Simulation summary

Calculations on an O atom (bonded to 1 In, 1 Ga and 2 Zn; 3.68 Å from the defect) at interstitial H (charge -1; as a hydroxyl; nearest metals Ga at 2.4 Å, In at 2.5 Å, Zn at 2.6 Å, In at 2.7 Å and Zn at 2.7 Å) in a-InGaZnO4 cooled at a rate of 270 × 10¹² K/s with DFT (r2SCAN) (remark: not checked against measurements; a learned potential made the glass; it may ionize in a larger cell; metals trap two of the electrons, and in HSE06 such forms are almost never as stable as charge +1; includes a lasting rearrangement of the glass; without the cell's charged background, about 0.2 eV higher per unit of positive charge; with the core hole its sign may differ) yield an initial-state O 1s binding-energy shift (relative to its element's mean in the defect-free film) of -0.12 eV and an initial-state O 1s binding-energy shift (relative to the same atom without the defect) of 0.01 eV.
Calculations on In-site Ge in bixbyite In2O3 (indium site of S6 point symmetry, charge q = +1, scattering from mobile carriers omitted, [defect] = 1 × 10²⁶ m⁻³, temperature 300 K, relaxation-time approx.) with HSE06 (partly with r²SCAN force constants) + T-matrix and Boltzmann transport (remark: the same calculation in r2SCAN missed its lab check on dopants that give free carriers; the defect's scattering is probably a little low) yield a phonon frequency (below which 50% of the heat is carried) of 1.5 THz and a phonon mean free path (below which 50% of the heat is carried) of 120 nm.
With r²SCAN+rVV10, we obtain for HfBr4 adsorbed on α-cristobalite SiO2(101) with 2.4 OSiMe3 and 2.4 OH per nm² (coverage 0.61 per nm², intact) (remark: distant slab atoms move, so it may depend on the cell's size; one of several forms of this termination) a deformation energy of the surface of 0.57 eV, a deformation energy of the adsorbate of 0.66 eV, an interaction energy of the deformed adsorbate and surface of -2.09 eV, a nonlocal dispersion term of the adsorption energy of -0.79 eV, a zero-point energy change on adsorption of 0.02 eV and a highest harmonic wavenumber of the adsorbate of 273 cm-1.
With scalar-relativistic r²SCAN, we obtain for the P–Mn pair (neutral atoms, isolated) (lowest state found, classical two-body scattering using the repulsive portion of V(R), COM collision energy) (remark: not checked against measurements) a momentum-transfer cross section (at 100 eV) of 2.98 Å², a momentum-transfer cross section (at 300 eV) of 1.80 Å², a momentum-transfer cross section (at 1000 eV) of 0.869 Å² and a momentum-transfer cross section (at 3000 eV) of 0.395 Å².
Calculations on a free-standing (100) slab of polar orthorhombic (Pca21) Hf0.5Zr0.5O2 with 12 cation layers ([001] polar axis, Hf and Zr on alternating atomic planes, pristine surfaces) with r²SCAN+rVV10 (remark: this method missed its lab check) yield a change from the bulk in the spacing between cation layers 7 and 8 (counted from the polarization's positive face) of 0.1 %, a change from the bulk in the spacing between cation layers 8 and 9 (counted from the polarization's positive face) of 0.1 %, a change from the bulk in the spacing between cation layers 9 and 10 (counted from the polarization's positive face) of 0.3 %, a change from the bulk in the spacing between cation layers 10 and 11 (counted from the polarization's positive face) of 0.8 % and a change from the bulk in the spacing between cation layers 11 and 12 (counted from the polarization's positive face) of 1.5 %.
With r²SCAN+rVV10, we obtain for a single O atom interacting with a perfect free-standing monolayer of 1H-MoS2 (permeation TS) (remark: bonds of the sheet break open) a distance from the sheet's mid-plane of 0.79 Å, a Bader charge of O of -0.96 e, a magnetic moment in the PAW sphere of O of 0.00 μB, a shortest distance from the guest O to the sheet's Mo of 1.94 Å, a largest displacement of an atom of the sheet of 0.74 Å and a deformation energy of the sheet of 2.92 eV.
Calculations on HfCo2Si2 [I4/mmm] (after r2SCAN structural relaxation) with PBEsol + Boltzmann transport with a constant mean free path (remark: the same calculation in r2SCAN missed its lab check) yield an apparent carrier density from the size of the mean Hall coefficient at 295 K of 40.6 ×10²² cm⁻³ and a Hall mobility at 295 K per nm of mean free path of 0.126 cm²/(V s).
Calculations on La-site Si in hexagonal La2O3 [P-3m1] (charge +1, atom: O with 1 Si at 1.68 Å and 3 La at 2.41 to 2.42 Å, 1.7 Å from the defect) with r²SCAN ΔSCF (remark: such values missed their lab check) yield a core-level O 1s binding-energy shift (relative to the same site in the perfect crystal) of 1.45 eV, a core-level O 1s binding-energy shift (relative to the mean over O's sites in the perfect crystal) of 1.58 eV, an initial-state part of the O 1s shift (relative to the same site in the perfect crystal) of 0.78 eV and a final-state (screening) part of the O 1s shift (relative to the same site in the perfect crystal) of 0.67 eV.